beta-silicon nitride, Pd(Si) center, net spin 1 μB at charge -3 and 0 μB at charge -4; DD-r2SCAN (remark: an unsure charge correction; such barriers missed their lab check, and real ones can be far lower); classical barrier for electron capture at charge state -3 (configuration-coordinate diagram): 0.01 eV; nonradiative electron capture barrier in the Marcus approximation, charge state -3 before capture: 0.02 eV
monoclinic HfO2 (P21/c), Zr on Hf's site next to a vacancy of O, on the O site with 3 Hf neighbours at a mean 2.08 Å, net spin 0 μB at charge +2 and 1 μB at charge +1; HSE (remark: the host also self-traps holes; such barriers missed their lab check, and real ones can be far lower); classical hole-capture energy barrier from the crossing of the configuration-coordinate curves, initial charge +1: 1.37 eV; nonradiative hole capture barrier in the Marcus approximation, charge state +1 before capture: 1.18 eV
aluminum nitride, Ge(N) center, net spin 1 μB at charge +4 and 2 μB at charge +3; DD-r2SCAN (remark: one charge is never the lowest (negative U); an unsure charge correction; from an extrapolated curve; such barriers missed their lab check, and real ones can be far lower); classical hole-capture energy barrier from the crossing of the configuration-coordinate curves, initial charge +3: 0.01 eV
IGZO (P2/m), (Va(O)–Li(Zn)) defect complex, with its cations ordered, on the O site with 3 In + 1 Zn neighbours at a mean 2.12 Å, net spin 0 μB at charge +1 and 1 μB at charge 0, in a metastable form at charge +1; HISS (remark: one charge is never the lowest (negative U); such barriers missed their lab check, and real ones can be far lower); classical barrier for electron capture at charge state +1 (configuration-coordinate diagram): 0.09 eV; classical hole-capture energy barrier from the crossing of the configuration-coordinate curves, initial charge 0: 1.51 eV
beta-Ga2O3 (C2/m), interstitial C, net spin 1 μB at charge +1 and 0 μB at charge 0, in a metastable form at charge +1; DD-r2SCAN (remark: one charge is never the lowest (negative U); the host also self-traps holes; such barriers missed their lab check, and real ones can be far lower); classical hole-capture energy barrier from the crossing of the configuration-coordinate curves, initial charge 0: 1.33 eV; nonradiative hole capture barrier in the Marcus approximation, charge state 0 before capture: 0.92 eV
4H-SiC (P63mc), Nb on Si's site, on the quasi-cubic site of Si, net spin 0 μB at charge +1 and 1 μB at charge 0; HSE (remark: from an extrapolated curve; such barriers missed their lab check, and real ones can be far lower); classical barrier for electron capture at charge state +1 (configuration-coordinate diagram): 0.48 eV
α-alumina (R3̄c), Rhᵢ center, net spin 0 μB at charge -1 and 1 μB at charge -2; DD-r2SCAN (remark: the same atoms are lower as another defect; from an extrapolated curve; such barriers missed their lab check, and real ones can be far lower); classical barrier for electron capture at charge state -1 (configuration-coordinate diagram): 0.03 eV; nonradiative electron capture barrier in the Marcus approximation, charge state -1 before capture: 0.03 eV
monoclinic ZrO2 (P21/c), Li on Zr's site, net spin 0 μB at charge -1 and 1 μB at charge -2; r²SCAN (remark: one charge is never the lowest (negative U); one vibration describes it poorly; from an extrapolated curve; such barriers missed their lab check, and real ones can be far lower); classical barrier for electron capture at charge state -1 (configuration-coordinate diagram): 0.06 eV; nonradiative electron capture barrier in the Marcus approximation, charge state -1 before capture: 0.01 eV
α-quartz SiO2 (P3221), interstitial H next to interstitial O, net spin 1 μB at charge 0 and 0 μB at charge -1, in a metastable form at charge -1; DD-r2SCAN (remark: from an extrapolated curve; such barriers missed their lab check, and real ones can be far lower); classical hole-capture energy barrier from the crossing of the configuration-coordinate curves, initial charge -1: 2.34 eV
gallium nitride, Oᵢ center, net spin 1 μB at charge -1 and 0 μB at charge -2, in a metastable form at charge -2; HSE (remark: one charge is never the lowest (negative U); such barriers missed their lab check, and real ones can be far lower); classical barrier for electron capture at charge state -1 (configuration-coordinate diagram): 0.10 eV; nonradiative electron capture barrier in the Marcus approximation, charge state -1 before capture: 0.08 eV; nonradiative hole capture barrier in the Marcus approximation, charge state -2 before capture: 0.32 eV
silicon, (Oᵢ–Va(Si)) defect complex, net spin 1 μB at charge +1 and 0 μB at charge 0; r²SCAN (remark: a lower electronic state was found; one charge would lose its carrier to a band; such barriers missed their lab check, and real ones can be far lower); classical hole-capture energy barrier from the crossing of the configuration-coordinate curves, initial charge 0: 0.14 eV